Calculated properties

At the r2SCAN+D4 level, AsTeCl (P-3m1, trigonal) shows a magnetization M of 0.00 μ_B/atom.
At the r2SCAN+rVV10 level, CsAl3F10 (Immm, orthorhombic) shows a magnetization M of 0.00 μ_B/atom.
At the r2SCAN level, Ti5MoSb2 (P42/mcm) shows a magnetization M of 0.00 μ_B/atom.
At the r2SCAN level, HgZr5Se4 (R3m) shows a magnetization M of 0.00 μ_B/atom.
At the r2SCAN+rVV10 level, MnCrO3(OH) (P21) shows a magnetization M of 0.00 μ_B/atom.
According to r2SCAN+rVV10, Na2SnSe3 (Cc, monoclinic) has a magnetization M of 0.00 μ_B/atom.
At the r2SCAN level, ordered Zr2.5Ti1.5MoCu (P4/mmm, tetragonal) (remark: the magnetic order is undecided) shows a magnetization M of 0.00 μ_B/atom.
At the r2SCAN level, RbBaBi2O6 (Fm-3m, cubic) shows a magnetization M of 0.00 μ_B/atom.
According to PBE, Ge3As4O12 (R3) has a magnetization M of 0.00 μ_B/atom.
According to r2SCAN, Na5W14O44 (P-1, triclinic) (remark: the magnetic order is undecided) has a magnetization M of 0.02 μ_B/atom.
At the r2SCAN level, BaGaPbH (P3m1, trigonal) shows a magnetization M of 0.00 μ_B/atom.
At the PBE level, antifluorite K2Se (Fm-3m) shows a magnetization M of 0.00 μ_B/atom.